First-principles data

Compound, Space group, Case, Method, Result
Ir2CuO6 (iridium copper oxide), P42/mnm, "fluorine at the oxygen position (site 1 of 2), 1 out of 24", AM05, "near-Fermi-level density of states (DOS, window half-width ≈ 0.4 eV) 0.681 states/eV per atom"
HfZrNi2Au intermetallic, Cmmm, -, PBEsol, "near-Fermi-level density of states (DOS, window half-width ≈ 0.4 eV) 0.651 states/eV per atom; energy relative to the composition-weighted average of Hf2Ni2Au and Zr2Ni2Au in their P4/mbm forms 1.167 meV per atom"
MnFePd2Ni4 intermetallic, Pmm2, -, r²SCAN, "near-Fermi-level density of states (DOS, window half-width ≈ 0.4 eV) 0.535 states/eV per atom; spin polarization near the Fermi level -48.33 %; largest local spin magnetic moment μ_spin 3.789 μB"
famatinite-type Cu3AsSe4, -, "bromine at the selenium position, 1 out of 16", HSE12s, "near-Fermi-level density of states (DOS, window half-width ≈ 0.4 eV) 0.235 states/eV per atom"
Y2IrPd3Ga4 intermetallic, P-4m2, -, HSE06, "near-Fermi-level density of states (DOS, window half-width ≈ 0.4 eV) 0.448 states/eV per atom"
ZnRhF6, R-3, "Sb substituting for Rh, 1 in 4", PBEsol, "near-Fermi-level density of states (DOS, window half-width ≈ 0.4 eV) 0.508 states/eV per atom; spin polarization near the Fermi level -40.70 %; total magnetic moment per cell 2 μB; largest local spin magnetic moment μ_spin 0.399 μB"
Pt13Ag3 intermetallic, Amm2, "neutral platinum-on-silver antisite (next to 2 Ag and 10 Pt), supercell of 32 atoms", r²SCAN, "near-Fermi-level density of states (DOS, window half-width ≈ 0.4 eV) 1.225 states/eV per atom"
CaLa3Se4 (calcium lanthanum selenide), Pm-3m, "neutral lanthanum-on-calcium antisite, supercell of 32 atoms", LDA, "near-Fermi-level density of states (DOS, window half-width ≈ 0.4 eV) 0.453 states/eV per atom"
Zr4RhCu3, R-3m, -, HSE06, "near-Fermi-level density of states (DOS, window half-width ≈ 0.4 eV) 0.654 states/eV per atom"
Mg3LaAl8 intermetallic, P3m1, -, HISS, "near-Fermi-level density of states (DOS, window half-width ≈ 0.4 eV) 0.321 states/eV per atom; G_VRH 35.72 GPa; Young's modulus E in the Hill approximation 91.01 GPa; C11 109.4 GPa; C12 42.92 GPa; C13 43.32 GPa"
Ag2CuSbS4, I-42m, "tellurium at the sulfur position, 1 out of 16", PBEsol, "near-Fermi-level density of states (DOS, window half-width ≈ 0.4 eV) 0.305 states/eV per atom"
Ti3Au4 intermetallic, I4/mmm, -, N12, "near-Fermi-level density of states (DOS, window half-width ≈ 0.4 eV) 0.744 states/eV per atom; spin polarization near the Fermi level 3.84 %; largest local spin magnetic moment μ_spin 0.189 μB"
Mg4AuCu intermetallic, I422, "neutral gold-on-magnesium antisite, supercell of 48 atoms", r2SCAN+SOC, "near-Fermi-level density of states (DOS, window half-width ≈ 0.4 eV) 0.339 states/eV per atom"
NbCo2, Fd-3m, "Cr substituting for Nb, 1 in 8", r²SCAN, "near-Fermi-level density of states (DOS, window half-width ≈ 0.4 eV) 1.062 states/eV per atom; spin polarization near the Fermi level -11.63 %; largest local spin magnetic moment μ_spin 3.137 μB"
PtAl4Si (platinum aluminum silicide), P4/mmm, "gallium at the silicon position, 1 out of 4", M11-L, "near-Fermi-level density of states (DOS, window half-width ≈ 0.4 eV) 0.275 states/eV per atom"
Li3Tl, Fm-3m, "neutral O interstitial, 32-atom cell", BLYP, "near-Fermi-level density of states (DOS, window half-width ≈ 0.4 eV) 0.368 states/eV per atom"